(100)-oriented orthorhombic Hf0.5Zr0.5O2 on amorphous SiO2, Si atom (bonded to 3 O at 1.64 to 1.73 Å and 1 Hf at 2.83 Å; 1.3 Å from the defect's centre; 0.4 Å into the amorphous SiO2 from the interface) at an O vacancy (charge -1; spin moment 1 μB; 0.3 Å into the orthorhombic Hf0.5Zr0.5O2 from the interface) in a stack | PBEsol ΔSCF on HSE06 geometries (remark: atoms' shifts narrowly missed their lab check; one small model of the interface; the alloy is an ordered stand-in; the frozen core made Si's shifts 12% too large in test molecules) | Si 2p ΔBE (initial-state part, ref. mean BE inside a-SiO2 without the defect) -1.09 eV | final-state contribution to the Si 2p core-level shift relative to the mean line inside defect-free amorphous SiO2 -1.19 eV
silicon-I, substitutional selenium atom (Se_Si), charge +2, atom: Si with 3 Si at 2.35 Å and 1 Se at 2.51 Å, 2.5 Å from the defect | r²SCAN ΔSCF (remark: such values missed their lab check; one k-point can split like atoms by about 0.3 eV; the frozen core may make Si's shifts 10 to 20% too large) | initial-state term of ΔEB(Si 2p) (defective minus perfect crystal) 1.51 eV